zinc-blende GaAs (space group F-43m), O on As's site next to Si on Ga's site, charge +2, Cs symmetry, local vibrational mode: the highest of 4, shared by the defect's O and Si by PBEsol at r2SCAN's lattice -> vibrational wavenumber in the harmonic approximation using a cell with 64 sites and a single k point 827 cm⁻¹
a Si vacancy near the interface of SiO2 on 4H-SiC(1-100), 1.1 Å into the 4H-SiC from interface 2, at a site bonded to 3 C + 1 O by HSE06 (remark: one site in one model; its rebonding leaves an atom further out short of a bond) -> net spin magnetic moment in charge state -3 1 μ_B, shortest distance between neighboring atoms across the vacancy, O-C, charge state -3 2.85 Å, maximum Hirshfeld spin moment on a single atom (C), charge state -3 0.44 μ_B
quartz (O2Si) (space group P3221), defect pair of aluminum replacing silicon and carbon replacing silicon (AlSi–CSi), net spin 2 μB at charge +1 and 1 μB at charge 0 by r2SCAN -> mass-weighted atomic displacement between the relaxed +1 and 0 charge states 1.33 amu^½ Å, largest atomic displacement between the +1 and 0 charge states 0.11 Å
HfO2(001) (monoclinic, fluorinated, bridging F: 7.6 nm⁻²), N atom (bonded to 2 C and Hf) of intact adsorbed HfCp(NMe2)3, coverage 0.95 per nm² by HSE06 ΔSCF on r2SCAN+rVV10 geometries (remark: not checked against measurements; one of several forms of this termination; the surface is metastable, as it has a lower form) -> nitrogen 1s core-electron binding-energy shift relative to N bonded to 2 C and Hf in gaseous HfCp(NMe2)3, averaged over 3 such atoms 0.58 eV
interstitial B at the Si-terminated CoSi2(111) ∥ Ta-terminated WC-prototype TaN(0001) coincidence interface, one solute atom per 0.86 nm², matched at 7:12 surface cells, rotated by 10.9°, TaN strained by -2.2% and -2.2% by r2SCAN (remark: not checked against measurements; an idealized interface, with no sites tried inside the TaN; it's nearly two separate defects in one place; on the faces it's nearly two separate defects; the conductor would break within itself first) -> free-surface segregation energy from its most stable form, which pushes one Co off its site into an interstice, in bulk CoSi2 (negative if bound) (solute on the TaN fracture surface) -0.63 eV
monoclinic ZrO2 (space group P21/c), vanadium (V, which isn't a vacancy) on Zr's site, charge +2, spin 1/2, about C1 symmetry, nucleus: Zr with 7 O at 2.03 to 2.23 Å, 2.22 Å from the atom with the most spin by DD-PBE0 on HSE06 geometries (remark: hardly checked against measurements for such a metal; a lower, rearranged state exists; the isotropic part is numerically unsure by about 3 MHz; the isotropic part lacks core polarization) -> a_iso(⁹¹Zr) 8.59 MHz
lone Ta adatom on stepped Ru(0001) at the B step (triangular microfacet) by PBEsol -> relative energy of the lower-edge step site (terrace = 0) -0.851 eV
CN4Si2 (space group Aea2), lead replacing silicon (PbSi) by r2SCAN with HSE06 band edges -> highest stable charge state 0.00 e, lowest thermodynamically stable charge state -2 e